{"compound": "interstitial O in a-InGaZnO4 at a reduced density of 5.53 g/cm³", "system": "where, in charge state 0, a peroxide bond joins an O lying 1.96 Å from Zn and 2.13 Å from In to an O lying 2.18, 2.24 and 2.33 Å from three In atoms, EF at the conduction band bottom, referenced to half the energy of O2", "method": "hybrid DFT (HSE06)", "remark": "a learned potential made the glass; not checked against measurements, and a related check on crystals missed; one site in one model; includes a lasting rearrangement of the glass", "formation energy (charge -2) [eV]": -1.29}
{"compound": "CHCCCHC_ads on iridium (100)", "method": "optB88-vdW//rev-vdW-DF2", "remark": "the same calculation in rev-vdW-DF2 missed its lab check", "formation energy (against CH4(g) and H2(g)) [eV]": 5.63}
{"compound": "As_Ga near the Al2O3/In0.5Ga0.5As(110) interface", "system": "9.1 Å into the In0.5Ga0.5As from interface 2, the lower (110) face of In0.5Ga0.5As against Al2O3, at a site bonded to 4 As, Fermi level at the VBM of In0.5Ga0.5As, against grey As and α-Ga", "method": "DFT (r2SCAN)", "remark": "one site in one model; not checked against measurements", "formation energy (charge +2) [eV]": 2.04, "formation energy (charge +1) [eV]": 1.97, "formation energy (charge 0) [eV]": 2.26}
{"compound": "Ru(Me-amd) adsorbed on Al/Ru-terminated RuAl(110)", "system": "Me-amd: N,N'-dimethylacetamidinate", "method": "optB88-vdW//rev-vdW-DF2", "remark": "the same calculation in rev-vdW-DF2 missed its lab check", "formation energy (against Ru(s), CH4(g), NH3(g) and H2(g)) [eV]": 4.01}
{"compound": "Ru(CH3NC(CH3)NCH2)(Me-amd) adsorbed on Ru(10-15)", "system": "Me-amd: N,N'-dimethylacetamidinate", "method": "r²SCAN+rVV10//rev-vdW-DF2", "remark": "the same calculation in rev-vdW-DF2 missed its lab check", "formation energy (against Ru(s), CH4(g), NH3(g) and H2(g)) [eV]": 6.00}
{"compound": "interstitial O near the interface of amorphous HfO2 on amorphous InGaZnO4", "system": "3.2 Å into the amorphous HfO2 from interface 2, bonded to 1 Hf + 1 O at charge +2, bonded to 1 Ga + 2 In + 1 Zn at charge -2, Fermi level at the VBM of amorphous InGaZnO4, against O2 molecules", "method": "hybrid DFT (HSE06)", "remark": "one site in one model; the defect moves or rebonds away from this site; not converged with the cell's size; its depth differs with its charge; not checked against measurements", "formation energy (charge -2) [eV]": 4.37}
{"compound": "Rh(cod)Cp adsorbed on Rh(211) precovered with 11.2 H per nm²", "system": "1.78 nm² cell, cod: 1,5-cyclooctadiene", "method": "r²SCAN+rVV10//rev-vdW-DF2", "remark": "the same calculation in rev-vdW-DF2 missed its lab check on clean surfaces; the slab's lower magnetic state isn't used", "formation energy (against Rh(cod)Cp(g)) [eV]": -3.03, "change in adsorption energy from the clean surface (positive if weaker) [eV]": 0.74}
{"compound": "substitutional S on the O site near the interface of amorphous HfO2 on monolayer WS2", "system": "3.0 Å into the amorphous HfO2 from interface 1, at a site bonded to 3 Hf, Fermi level at the VBM of monolayer WS2, against orthorhombic S8 and O2 molecules", "method": "r²SCAN+rVV10", "remark": "one site in one model; not checked against measurements", "formation energy (charge 0) [eV]": 4.25}